First-principles data

When Bi substituting for Se in Sn2S3Se (P3m1) (1 in 4) is calculated with PBE+D3(BJ) (remark: doubtful), the substitution energy is 1.25 eV.

When the Fe_Ru defect in B2 ruthenium aluminide (1-in-16 replacement) is calculated with DFT (PBEsol), the substitution energy is 0.45 eV.

We ran SevenNet-0 (machine-learned potential) on the Li_Zn defect (site 2 of 2) in rhombohedral Zn₂CdS₃ (#146) (1-in-8 replacement) and found that its substitution energy is -0.18 eV.

We ran DFT (PBE) on In substituting for Cd in wurtzite CdTe (P63mc) (1 in 18) (remark: doubtful) and found that its substitution energy is 0.74 eV.

We ran DFT (r2SCAN) on the Bi_Ge defect in monoclinic copper germanium selenide (#8) (1-in-5 replacement) (remark: doubtful: it includes the strain energy of another functional's geometry) and found that its substitution energy is 0.38 eV.

We ran DFT (PBE) on Sb substituting for Ge in Pt4GeSi (Cmmm) (1 in 4) and found that its substitution energy is 0.90 eV.

When Sn substituting for As in BaCu2PAs (I4mm) (1 in 5) is calculated with optB88-vdW (remark: doubtful: it includes the strain energy of another functional's geometry), the substitution energy is 0.69 eV.

We ran PET-OMat-S (machine-learned potential) on the Li_Zn defect (site 2 of 2) in trigonal ZnMgO₂ (#156) (1-in-8 replacement) and found that its substitution energy is 0.49 eV.

When the In_Ge defect in phenacite-type germanium nitride (1-in-12 replacement) is calculated with DFT (PBE) (remark: doubtful), the substitution energy is 2.56 eV.

We ran MACE-MPA-0+D3(BJ) (machine-learned potential) on the As_Se defect in trigonal Hf₃S₄Se₂ (#164) (1-in-8 replacement) and found that its substitution energy is 2.08 eV.

We ran PBE+D3(BJ) on the Zn_In defect (site 1 of 3) in triclinic GaInSb₂ (#1) (1-in-6 replacement) (remark: doubtful: it includes the strain energy of another functional's geometry) and found that its substitution energy is 0.31 eV.

We ran BLYP on I substituting for Se in MnSe (C2/m) (under +2% of biaxial strain in the (11-20) plane, 1 in 18) (remark: doubtful: it includes the strain energy of another functional's geometry) and found that its substitution energy is 1.94 eV.

We ran DFT (PBE) on the P_Sb defect in indium antimonide (1-in-16 replacement) (remark: doubtful) and found that its substitution energy is 0.01 eV.

We ran DFT (PBE) on the N_S defect in cubic SnPtS (#198) (1-in-8 replacement) (remark: doubtful: it includes the strain energy of another functional's geometry) and found that its substitution energy is 3.28 eV.

When Ag substituting for Na (site 3 of 3) in Na3BiO4 (P2/c) (1 in 12) is calculated with PET-OMat-S (machine-learned potential), the substitution energy is 2.74 eV.

When the Sn_Al defect in cubic AlCuRu (#216) (1-in-8 replacement) is calculated with DFT (r2SCAN), the substitution energy is 0.62 eV.

When F substituting for O (4-fold site) in hexagonal La2O3 (P-3m1) (1 in 18) is calculated with revPBE (remark: doubtful: it includes the strain energy of another functional's geometry), the substitution energy is 0.87 eV.

When the P_Ge defect (site 2 of 5) in tetragonal Ge₉Si (#119) (1-in-27 replacement) is calculated with PET-OMat-S (machine-learned potential), the substitution energy is 0.20 eV.

We ran PET-OMat-S+D3(BJ) (machine-learned potential) on the K_Cs defect in cubic Rb₃CsH₄ (#221) (1-in-4 replacement) and found that its substitution energy is -0.17 eV.

When the Sb_Si defect in beta-silicon nitride (1-in-12 replacement) is calculated with PET-OMat-S+D3(BJ) (machine-learned potential), the substitution energy is 6.42 eV.

We ran DFT (PBEsol) on Te substituting for As (site 6 of 7) in Ga4Al3As7 (P1) (1 in 14) (remark: doubtful: it includes the strain energy of another functional's geometry) and found that its substitution energy is 1.00 eV.

When the Zn_In defect in rhombohedral silver indium telluride (#166) (1-in-7 replacement) is calculated with MACE-MPA-0 (machine-learned potential), the substitution energy is 0.43 eV.

We ran DFT (PBE) on the Hf_Zr defect in tetragonal CuZrSiAs (#129) (1-in-8 replacement) and found that its substitution energy is 0.36 eV.

When the As_P defect (next to 4 Ga) in tetragonal AlGa₃P₄ (#115) (1-in-16 replacement) is calculated with PET-OMat-S (machine-learned potential), the substitution energy is 0.23 eV.